{"compound": "FeSi-type RuSi", "system": "Fᵢ defect", "method": "HSE", "F–Si nearest-neighbour bond length for charge +1 [Å]": 1.68, "F–Si nearest-neighbour bond length for charge 0 [Å]": 1.69}
{"compound": "sinoite (Si₂ON₂)", "system": "F_N defect", "method": "HSE", "F–Si nearest-neighbour bond length for charge +2 [Å]": 1.76, "fluorine displacement from the lattice site in the +2 charge state [Å]": 0.27, "F–Si nearest-neighbour bond length for charge 0 [Å]": 1.61, "fluorine displacement from the lattice site in the 0 charge state [Å]": 1.49, "F–Si nearest-neighbour bond length for charge -1 [Å]": 1.78, "fluorine displacement from the lattice site in the -1 charge state [Å]": 1.70}